{"compound": "SiC3N4", "space_group": "Pm", "method": "RPA@r2SCAN", "mixing enthalpy with respect to Pnnm CN and Pnnm SiN [meV per atom]": 237.3}